Simulation summary

formula, symmetry, system, functional, remark, result, experiment
cubic gallium arsenide, "F-43m, no. 216", "N substituting for As at the (110) antiphase boundary, laterally displaced from the ideal structure, net charge 0 e (e > 0)", r2SCAN (VASP), -, Bader charge of N (on the site nearest the fault plane) -1.3 e; shortest N-As distance (on the site nearest the fault plane) 2.028 Å; displacement of N off its site (on the site nearest the fault plane) 0.05 Å; Bader charge of N (far from the fault) -1.3 e; shortest N-Ga distance (far from the fault) 2.071 Å; displacement of N off its site (far from the fault) 0.01 Å, -
gaseous GeCl2(OMe2)⁺, -, "doublet, cation of: dichloro(dimethyl ether)germanium", ωB97X-D3(BJ), -, Hirshfeld charge on the Ge atom 0.54 e; Hirshfeld charge on each Cl atom 0.00 e; Hirshfeld charge on the dimethyl ether ligand 0.46 e; Hirshfeld spin population on the Ge atom 0.59; Hirshfeld spin population on each Cl atom 0.16; Hirshfeld spin population on the dimethyl ether ligand 0.09, -
hexagonal Lu5Ge3C, "P63/mcm, no. 193", r2SCAN lattice parameters and atomic positions, PBEsol, -, "product ρλ of resistivity and mean free path (constant mean free path, along a) 44.9 ×10⁻¹⁶ Ω m²; product ρλ of resistivity and mean free path (constant mean free path, along c) 13.5 ×10⁻¹⁶ Ω m²; product ρλ of resistivity and mean free path (constant mean free path, from the conductivity's mean over directions) 25.3 ×10⁻¹⁶ Ω m²", -
monoclinic HfO2, P21/c, "Gd on Hf's site, with the pure elements as reservoirs", r2SCAN with HSE06 band edges, the guest's 4f shell is frozen; not checked against measurements, formation energy with Fermi level in mid gap 1.32 eV; most stable charge with Fermi level in mid gap -1 e, -
a-In–Ga–Zn–O with cation ratio In:Ga:Zn = 1:3:2, -, "Zn atom (bonded to 4 O; 2.81 Å from the defect) at interstitial H (charge -1; as H on metal; nearest metals Zn at 1.9 Å, In at 1.9 Å, Ga at 2.6 Å, In at 2.8 Å and Zn at 2.8 Å)", HSE06 on r2SCAN geometries, such values missed their lab check; a learned potential made the glass; usually not the lowest form at this charge; includes a lasting rearrangement of the glass, quadrupole coupling C_Q of ⁶⁷Zn -23.8 MHz, -
a-InGaZnO4, -, "O atom (neighbours Ga at 1.98 Å (which has 4 O), In at 2.10 Å (5 O), Zn at 2.14 Å (4 O), In at 2.18 Å (5 O); 2.45 Å from the defect) at interstitial H (charge -1; as H on metal; nearest metals Zn at 1.7 Å, Ga at 1.8 Å, Zn at 2.7 Å, Ga at 2.9 Å and Zn at 3.0 Å)", r2SCAN, such values missed their lab check; a learned potential made the glass; usually not the lowest form at this charge, quadrupole coupling C_Q of ¹⁷O 3.05 MHz; field-gradient asymmetry η 0.41, -
an isolated pair of neutral Co and Au atoms, -, "lowest electronic state found, head-on collision, by centre-of-mass energy", scalar-relativistic CCSD(T), not checked against measurements, distance of closest approach (at 30 eV) 1.375 Å; distance of closest approach (at 100 eV) 1.106 Å, -
cyclo[C(CHCH3)CHCHCHCH] adsorbed on Ni/Si-terminated NiSi(111), -, -, RPBE//rev-vdW-DF2, the same calculation in rev-vdW-DF2 missed its lab check, adsorption energy (negative if bound) -0.95 eV; formation energy (against CH4(g) and H2(g)) 8.08 eV, -
surface reaction MoOCl4* + H* → MoOCl3* + HCl* on the Si-terminated Mo5Si3(110) surface, -, -, rev-vdW-DF2, this method puts whole depositions too far uphill; a bond is so stretched that an adsorbate may be little more than its pieces, reaction energy (each species adsorbed separately) 0.72 eV, -
bare Mo(110), -, "C atom (bonded to O and Mo, and to 3 Mo of the surface; C-O 1.36 Å, C-Mo 2.51 Å, C-surface Mo 2.02 to 2.28 Å; one of 2 alike) of intact adsorbed Mo(CO)6, coverage 0.89 per nm²", PBEsol ΔSCF on r2SCAN+rVV10 geometries, "its lab check passed, but had no case like this; partly dissociated, with a bond stretched by over 18%", "core-level C 1s binding energy (from the Fermi level, calibrated to one measured line) 284.54 eV", -
gaseous FeCpCl, -, name: chloro(cyclopentadienyl)iron, ωB97M-V//ωB97X-D3(BJ), -, Fe 3d share of the orbital emptied by vertical ionization 97 %; root-mean-square radius of the orbital emptied by vertical ionization 0.9 Å, -
Mg2Ir5B2As, P4/mbm, r2SCAN structure, HSE06, -, mean Fermi velocity 6.79 ×10⁵ m/s, -
ZrI4 adsorbed on Si-terminated ZrSi2(021) (axes c < a < b), -, -, detailed balance with unit sticking on optB88-vdW//rev-vdW-DF2, "the same calculation in rev-vdW-DF2 missed its lab check on binding energies; some starts fell apart, so it may be short-lived", log10 of the desorption rate constant in s⁻¹ (200 °C) -5.7; log10 of the desorption rate constant in s⁻¹ (300 °C) -1.7; log10 of the desorption rate constant in s⁻¹ (400 °C) 1.1, -
gas-phase reaction SnMe3Ph → SnMe3 + Ph, -, -, PBE0-D3(BJ), -, Sn-C distance to the leaving ligand in the reactant 2.144 Å; total Wiberg-Mayer bond order to the leaving ligand 0.84; relaxed force constant of the bond that breaks 220 N/m; Bader charge on the leaving ligand in the reactant -0.44 e; electronic dissociation energy to unrelaxed fragments 345 kJ/mol, -
amorphous In-Ga-Zn oxide (In:Ga:Zn = 3:1:1), -, "O atom (bonded to 3 In and 1 Ga; 2.81 Å from the defect) at an O vacancy holding one H (charge +1; as H on metal; the missing O was bonded to 2 In and 2 Zn; nearest metals Zn at 1.8 Å, In at 2.2 Å, Zn at 2.6 Å, In at 3.1 Å and Ga at 3.1 Å)", r2SCAN, "not checked against measurements; a learned potential made the glass; without the cell's charged background, about 0.2 eV higher per unit of positive charge; with the core hole its sign may differ", initial-state O 1s binding-energy shift (relative to its element's mean in the defect-free film) 0.71 eV; initial-state O 1s binding-energy shift (relative to the same atom without the defect) 0.02 eV, -
(223)-oriented cubic aluminum surface, "Fm-3m, no. 225", "vicinal to (111), no surface reconstruction", LDA on rescaled PBEsol geometries, not checked against measurements, work function 4.29 eV, "Al (α-Al, fcc, Fm-3m): work function = 4.28 eV"
Hf3Ni2Si3, Cmcm, "r2SCAN structure, axes a < b < c", HSE06, -, ballistic conductance per area (across the (111) plane) 0.342 ×10¹⁵ S/m², -
clean (110) surface of tungsten, -, "reaction HfCp(NMe2)3 → C11H22HfN3* + H* (by C-H scission; HfCp(NMe2)3 = (cyclopentadienyl)tris(dimethylamido)hafnium) at a full inhibitor layer of butanoic acid (bound by nPrCOOH → C4H7O* + O* + ½ H2; 4.0 per nm²), simulation cell cross-section 1.48 nm²", optB88-vdW//r2SCAN+rVV10, "not checked against measurements; a product has no bond to the surface, and might desorb", reaction energy (from the separated reactants to the adsorbed products) -0.65 eV, -
diamond cubic Si, Fd-3m, "Ti on Si's site, charge -1, spin 1/2, about D2d symmetry, nucleus: Si with 4 Si at 2.33 to 2.36 Å, 3.89 Å from the atom with the most spin, mean of 8 alike", r2SCAN on HSE06 geometries, sensitive to the k-mesh; the isotropic part lacks core polarization, isotropic ²⁹Si hyperfine coupling a -37.4 MHz; axial ²⁹Si hyperfine coupling b (A∥ = a + 2b) -0.38 MHz, -
cubic nickel disilicide, "Fm-3m, no. 225", "native Si interstitial, interstitial void site, not a split interstitial, lowest-energy configuration found", r2SCAN + dilute-defect thermodynamics, not checked against measurements; which defect holds an off-stoichiometry is unsure, effective (Arrhenius) formation energy at 300 °C (stoichiometric crystal) 4.15 eV; effective (Arrhenius) formation energy at 300 °C (0.2 at.% excess Ni) 4.60 eV; effective (Arrhenius) formation energy at 300 °C (0.2 at.% excess Si) 3.85 eV, -
the reaction MoCpN* → MoN* + (Cp)* on Mo/N-terminated β-Mo2N(001), -, -, harmonic transition-state theory on rev-vdW-DF2, this method missed its lab check on barriers; DFT didn't follow the whole path, "log10 of the forward rate constant in s⁻¹ (200 °C) 3.0; log10 of the forward rate constant in s⁻¹ (300 °C) 4.6; log10 of the forward rate constant in s⁻¹ (400 °C) 5.8; log10 of the backward rate constant in s⁻¹ (300 °C, per site at unit coverages) 10.0", -
aqueous acid attack by H3O⁺ on cluster-modeled Ta2O5 (TaO(OH)2-OTaO(OH)2) with hydrolytic Ta-O bond rupture, -, "1 further explicit water, etchant at 1 mol/L, hydrolysis", ωB97M-V/C-PCM//B3LYP-D4, "this method missed its lab check; in ωB97M-V/SMD it lies below a neighboring minimum, so is no barrier from that side; includes the metal's uptake of water; the metal may hold too few waters; with so few waters the separated reactants lie too high, so the etchant seems too reactive; forms with a further bridge, which can be much lower, were left out", "Gibbs energy of the transition state relative to the separated reactants (Ta-O breaks, 25 °C) -7.3 kJ/mol", -
cubic cobalt disilicide, "Fm-3m, no. 225", "unsupported 1.23-nm-thick nanosheet with (111) faces, made, 12 atomic layers thick, terminated on each side by Si 0.77 Å above the next Co plane before relaxation, ordered top-side H adsorption at 8.2×10¹⁴ atoms/cm², [1-21] transport at 300 K", RPBE on rescaled r2SCAN geometries, not checked against measurements, ballistic conductance per width 11.2 G₀/nm; ballistic conductance per cross-sectional area 0.699 ×10¹⁵ S/m²; ratio to the bulk's ballistic conductance per area 0.876; ratio to the bulk's conductivity (at the same constant relaxation time) 0.673; ratio to the clean film's ballistic conductance (along the same crystal direction) 0.841, -
zincite (zinc oxide), -, "N substituting for O complexed with a vacancy on the O sublattice, charge -1, atom: N with 4 Zn at 1.91 to 1.93 Å, part of the defect", r2SCAN, -, Bader charge of N (ground state) -1.47 e, -
gaseous B(allyl)Me2, -, name: (allyl)dimethylborane, binary-encounter-Bethe (BEB) theory on Hartree-Fock orbitals with an ωB97M-V threshold, not checked against measurements, total electron-impact ionization cross section at 10 eV 0.140 Å²; total electron-impact ionization cross section at 12 eV 0.498 Å²; total electron-impact ionization cross section at 15 eV 1.67 Å²; total electron-impact ionization cross section at 20 eV 5.03 Å²; total electron-impact ionization cross section at 30 eV 10.1 Å²; total electron-impact ionization cross section at 50 eV 14.2 Å², -
clean RuAl(110) slab, -, "Cl atom (in Cl4Mo; bonded to Mo, and to Al and Ru of the surface) of reacted MoCl5 (split into Cl4Mo (on Al and Ru) and Cl (on Al and Ru)), θ = 1.00 nm⁻²", PBEsol ΔSCF on r2SCAN+rVV10 geometries, "its lab check passed, but had no case like this; other products may be lower", "core-level Cl 2p3/2 binding energy (from the Fermi level, calibrated to one measured line) 198.85 eV", -
ZnS, F-43m, "intrinsic stacking fault on (111), under 3% compressive strain along the plane's normal, counting the work against that constant stress, repeated every 51 Å", TASK on r2SCAN geometries, not checked against measurements; a shift away from the gap comes only from the repetition, computed band gap narrowing -0.021 eV; valence band edge relative to the perfect crystal's -0.007 eV; conduction band edge relative to the perfect crystal's 0.014 eV, -
beta-silicon nitride, -, "Ti substituting for Si complexed with a vacancy on the N sublattice, charge 0, spin 1/2, on the N site with 3 Si at a mean 1.73 Å, about Cs symmetry, nucleus: N with 3 Si at 1.76 to 1.77 Å and 1 Ti at 2.75 Å, 2.75 Å from the atom with the most spin", r2SCAN on HSE06 geometries, in a test radical the isotropic part was over 25% off the all-electron value, isotropic ¹⁴N hyperfine coupling a 25.9 MHz; axial ¹⁴N hyperfine coupling b (A∥ = a + 2b) 2.49 MHz, -
"SrTiO3 (perovskite, 4 f.u.) with 1 Mg-for-Ti and 1 W-for-Ti substitutions", -, "most favorable arrangement found, cell and ions relaxed, space group P-1, referred to pseudo-cubic axes a ≤ b ≤ c", PBEsol, not checked against measurements, lattice constant a 3.906 Å; lattice constant b 3.912 Å; lattice constant c 3.943 Å; volume per formula unit 60.25 Å³; mean bond angle at the anions that join octahedra 168.4 degrees; largest deviation of a cell angle from 90° 0.2 degrees, -
3C-SiC, F-43m, "Ba on Si's site, charge +2, 4 unpaired electrons, no free-carrier scattering, 1e20 defects/cm³", PBEsol (partly with r2SCAN force constants) + T-matrix and Boltzmann transport, the same calculation in r2SCAN missed its lab check on dopants that give free carriers; the defect's scattering is probably a little low; leaves out scattering by the defect's spin or reorientation, mean phonon-defect scattering rate from the force-constant change alone (2 THz) 1.1 ns⁻¹; mean phonon-defect scattering rate from the force-constant change alone (3 THz) 7.8 ns⁻¹; mean phonon-defect scattering rate from the force-constant change alone (4 THz) 49 ns⁻¹; mean phonon-defect scattering rate from the force-constant change alone (6 THz) 260 ns⁻¹; mean phonon-defect scattering rate from the force-constant change alone (8 THz) 160 ns⁻¹; mean phonon-defect scattering rate from the force-constant change alone (12 THz) 80 ns⁻¹, -
Ru substituting for one Ir atom at a depth of 2.2 Å in Ir(111), -, -, BEEF-vdW on rescaled rev-vdW-DF2 geometries, the same calculation in rev-vdW-DF2 missed its lab check on pure metals, "substitution energy (Ru taken from solid Ru, Ir returned to solid Ir) -0.28 eV; segregation energy (from the like site 4.4 Å deep, negative if this site is favored) -0.12 eV", -
pristine amorphous Al2O3 surface, -, "reaction Al* + 3 HCl(g) + 2 PMe3(g) → Al vacancy holding 3 H + AlCl3(PMe3)2(g) at a top Al atom (originally bonded to 3 O), 1.11 nm^2 surface supercell", RPBE//r2SCAN+rVV10, not checked against measurements; one patch of a glass that a learned potential made, overall reaction energy per atom removed -3.33 eV, -